Computed values

Task: estimate the PBEsol result for rhombohedral lithium vanadium selenide LiVSe₂ in R-3m, no. 166 (2 GPa).
Answer: calculated band gap 0.0 eV

When unstrained C (diamond, Fd-3m) is measured, the band gap is 5.4 eV (300 K).
Task: estimate the GW (G₀W₀@PBE) result for lonsdaleite (C) in P63/mmc (+1.6% biaxial strain in the (0001) plane, other dimensions held).
Answer: calculated band gap 4.7 eV

Q: What does HSE06 give for rhombohedral KYSTe in R3m, no. 160?
A: The calculated band gap is 2.1 eV.

Task: estimate the PBE result for monoclinic ordered Mg₀.₃₇₅Zn₀.₆₂₅O in Pm, no. 6.
Answer: calculated band gap 1.6 eV